InAlS3 [P63/mmc] by LDA => lattice parameter a 3.909 Å, c 15.12 Å, density 3.950 g cm⁻³, average nearest-neighbor distance 2.399 Å, smallest interatomic separation 2.257 Å
trigonal CdHgSTe(11-20) surface [P3m1], t_film = 6.6 Å by PBE (remark: doubtful: it includes the strain energy of another functional's geometry) => specific surface energy 0.12 J m⁻²
hexagonal WPI [P63mc] by PBE+D3(BJ) => formation energy per atom 0.01 eV atom⁻¹
tetragonal WMoO6 [P4mm], substitutional Nb impurity at the W site, 1/4 substitution by rev-vdW-DF2 (remark: doubtful: it includes the strain energy of another functional's geometry) => substitutional energy 0.25 eV
monoclinic Mg4CdHgZn2S8 [Cm] by PET-MAD-S 1.6 (machine-learned potential) => G_VRH 21.43 GPa, modulus of elasticity (Hill average) 57.63 GPa, maximum zone-centre phonon frequency ω_max of the modelled cell 363.6 cm⁻¹, mixing energy relative to Mg2CdZnS4 and Mg2HgZnS4 in the Pm structure 0.117 meV atom⁻¹
pyrite-type palladium diselenide, neutral antisite Se on the Pd sublattice, 24 atoms per supercell by PBEsol => DOS near EF (about ±0.4 eV) 0.548 states/eV per atom
monoclinic Ir2SbAsS2(0 0 1) surface [P21], t_film = 17.7 Å by PBE => CBM depth below vacuum 4.49 eV
anti-Th3P4-type La4Sb3, substitutional In impurity at the Sb site, 1/12 substitution by PBEsol => lattice parameter a 9.580 Å, average of the 8 shortest interatomic distances from the doping site 3.346 Å, ΔV_atom/V_atom 0.287 %
rhombohedral In3Ga2P2As3(11-20) surface [R3m], t_film = 6.2 Å by PBEsol => calculated E_gap 0.38 eV
trigonal B3N2P [P3m1] by optB86b-vdW => DOS near EF (about ±0.4 eV) 0.029 states/eV per atom
BiSb3O2S4, ultrathin sheet by r2SCAN (remark: doubtful) => valence band maximum below the vacuum level 5.67 eV
cubic Ta4InTe4Se4(0 0 1) surface [F-43m], t_film = 16.5 Å by PBEsol => work function φ 4.65 eV